Sr3Cu2Ga3 (C2/m) was studied in r2SCAN, where its V/N equals 25.2 A^3/atom.
Experiment gives GdScO3 (Pnma) a density of 6.638 g/cm³ (perovskite, from unit-cell volume). Within r2SCAN, orthorhombic GdScO3 is found to have a ρ of 6.64 g/cm³, an E_hull (compound itself excluded from the hull) of -6 meV/atom and a cohesive energy of the solid of 7.11 eV/atom.
The (100) facet of ullmannite-type PdSbTe was studied in PET-MAD, where its E_ads(H2O, molecular) (MLIP energies and geometries) equals -0.20 eV.
As measured, PtTe2 (P-3m1) has a density of 10.16 g/cm³ (moncheite). PtTe2 (P-3m1) was studied in r²SCAN+D4, where its ρ equals 9.91 g/cm³ and its DOS at EF equals 0.398 per eV per atom.
Within DD-r²SCANH with spin-orbit coupling, Sr2GaTaO6 (I4/m) is found to have an energy by which the lowest direct gap exceeds the band gap with the DD-r2SCANH functional of 0.00 eV.
Within r2SCAN, Se_i in YTaPt6 (P4/mmm) (remark: with the framework broken) is found to have a binding energy for single-Se insertion of -4.57 eV.
Within r2SCAN, L12 TiCo3 is found to have a net magnetic moment μ of 0.71 μB per atom.
The (100) facet of HfSnO3 (Amm2) was studied in r²SCAN+rVV10, where its surface energy γ equals 1.07 J m⁻².